DFT results

Calculations on yttrium scandium silver oxide (YSc2AgO) (P4/mmm, No. 123) with r²SCAN yield a formation energy of -1.38 eV per atom.
With r²SCAN, we obtain for zirconium selenide (Zr3Se4) (Cmmm, No. 65) a 4d-projected local density of states at the Fermi level per eV per zirconium atom of 1.10 and a 4p-projected local density of states at the Fermi level per eV per selenium atom of 0.10.
Calculations on Ca3Mn2Ge3O12 garnet (I41/a, No. 88) with r2SCAN+U shifted to the HSE06 gap yield a direct absorption edge (α = 1 μm⁻¹) of 2.87 eV, a calculated blueshift of the absorption onset from the bandgap of 0.00 eV, a direct absorption edge (α = 10 μm⁻¹) of 2.99 eV, a coefficient of direct absorption for 589 nm light of 0.00 per μm and an ideal solar cell efficiency for a 0.5 μm thick absorber with direct absorption only of 4.2 %.
With r²SCAN, we obtain for scandium iron phosphide (ScFe4P2) (P42/mnm, No. 136) a plasma frequency of 2.97 eV, a Fermi velocity v_F (rms) of 2.60 ×10⁵ m/s, a ρ_0λ product of 16.7 ×10⁻¹⁶ Ω m², a min. plasma freq. of 2.61 eV, a ħω_p (max) of 3.58 eV and an electrical resistivity times electron mean free path (ρ·λ) for transport along the best axis of 13.1 ×10⁻¹⁶ Ω m².
Calculations on the Mg-Pd-Ag compound MgPd2Ag6 (C2/m, No. 12) with r²SCAN yield a ρλ figure of merit along the worst transport axis of 12.5 ×10⁻¹⁶ Ω m².
With r2SCAN+rVV10, we obtain for SrCu2SnSe4 (copper strontium tin selenide) (I222, No. 23) a 3d-projected electron count per Cu site in the occupied bands of 9.8, an occupied Cu 3d band center relative to the valence band maximum of -2.33 eV, a 5s-projected electron count per Sn site in the occupied bands of 1.3, an occupied Sn 5s band center relative to the valence band maximum of -9.28 eV, a 5p-projected electron count per Sn site in the occupied bands of 2.1 and a 4p-projected electron count per Se site in the occupied bands of 4.8.
With r2SCAN+rVV10, we obtain for C2H3KN8O2 (P-1, No. 2) a formation energy of -0.21 eV per atom.
With HSE06, we obtain for cadmium manganese chloride (CdMnCl4) (R-3m, No. 166) a maximum magnitude of the atomic-sphere moment μ(Mn) of 4.53 μ_B.
Calculations on the La-Mg-Rh compound LaMg4Rh (Pmma, No. 51) with r²SCAN yield a ρλ figure of merit along the worst transport axis of 31.5 ×10⁻¹⁶ Ω m².
With r2SCAN+rVV10 shifted to the HSE06 gap, we obtain for (NO2)RhF6 (P2/m, No. 10) a RI (long-wavelength limit) of 1.87, a high-frequency dielectric constant of 3.51, a n(589 nm) of 2.91, a birefringence in the long-wavelength limit of 0.385, an optical anisotropy Δn (589 nm) of 2.465 and a direct absorption edge (α = 1 μm⁻¹) of 2.09 eV.
With r2SCAN+U, we obtain for VP2O7 (P-1, No. 2) a N_V (300 K) of 4.3e+20 cm^-3, a VB1–VB2 splitting in the spin channel of the VBM of 0.06 eV and an energy separation between the spin-up and spin-down valence-band maxima of 1.23 eV.
With r²SCAN, we obtain for CsCl-type TiFe an absorptive part of the interband relative permittivity at 3 eV of 33 and an absorptive part of the interband relative permittivity at 5 eV of 10.
Calculations on sodium lithium neptunium iodide (Na2LiNpI6) (R3, No. 146) with r2SCAN+U yield a minimum lithium–iodine bond distance d_min of 2.98 Å, a minimum neptunium–iodine bond distance d_min of 3.12 Å and a minimum sodium–iodine bond distance d_min of 3.15 Å.
Calculations on Ga3Cm(BO3)4 (R32, No. 155) with r²SCAN yield a per-atom curium 5f orbital population (occupied states) of 7.1, a center of gravity of occupied Cm 5f states relative to the valence band edge E_v of -0.63 eV, a 2p-projected electron count per B site in the occupied bands of 1.0, an occupied B 2p band center relative to the valence band maximum of -4.78 eV, a 2p-projected electron count per O site in the occupied bands of 4.9 and an occupied O 2p band center relative to the valence band maximum of -3.14 eV.
Calculations on CsYGeBr6 (P312, No. 149) with r2SCAN+SOC yield a hole-band spin splitting of 76 meV and a spin-orbit-induced spin splitting in the conduction band of 71 meV.
With r2SCAN+rVV10, we obtain for Rb6Sn5I6F10 (C2/m, No. 12) a Bader volume averaged over Rb sites of 27.4 Å^3, a Bader volume averaged over Sn sites of 25.4 Å^3, a Bader volume averaged over I sites of 50.9 Å^3 and a Bader volume averaged over F sites of 16.8 Å^3.
Calculations on the Ru-Rh-Pt compound Ru3Rh3Pt (P63/m, No. 176) with r²SCAN yield a lightness in the CIE L*a*b* color space of 89, an a* coordinate in CIELAB color space of -1, a b* value of 1 and a CIELAB chroma C* of 2.
Calculations on francium rubidium hydride (FrRbH2) (P4/mmm, No. 123) with r2SCAN+rVV10 yield a density of states effective mass for electrons of 0.80 m_0, a conduction-band effective DOS at room temperature of 1.8e+19 cm^-3, an energy offset of the second conduction band from the first of 0.50 eV, an effective hole mass of 0.68 m_0, a m_dh* of 1.1 m_0 and a N_V (300 K) of 3e+19 cm^-3.
Calculations on calcium lead chloride (Ca3PbCl8) (R-3m, No. 166) with HSE06 yield a calculated E_gap of 5.17 eV.
With r²SCAN, we obtain for NiPt3 (Pmmm) a net magnetization of 0.52 Bohr magnetons per atom.
Calculations on cesium rubidium mercury fluoride (Cs2RbHg2F7) (I4/mmm, No. 139) with r2SCAN shifted to the HSE06 gap yield a RI (long-wavelength limit) of 1.60, a high-frequency dielectric constant of 2.57, a n(589 nm) of 1.63, a birefringence in the long-wavelength limit of 0.003, an optical anisotropy Δn (589 nm) of 0.001 and a V-number of 38.
Calculations on U3O6S2 (Amm2) with r2SCAN+U yield a density of states effective mass for electrons of 16 m_0, a conduction-band effective DOS at room temperature of 1.6e+21 cm^-3, a spacing of the two lowest conduction bands in the spin channel of the CBM of 0.00 eV, an effective hole mass of 0.60 m_0, a m_dh* of 0.87 m_0 and a N_V (300 K) of 2.1e+19 cm^-3.
With r2SCAN+U, we obtain for RbEuMnO3 (Cmcm) a VB1–VB2 splitting in the spin channel of the VBM of 0.00 eV.
With r2SCAN+rVV10, we obtain for cesium barium cerium sulfide (Cs3BaCe2S6) (C2/m, No. 12) a saturation magnetisation μ_0M_s of 0.030 T and a degree of spin polarisation at the Fermi energy of 100 %.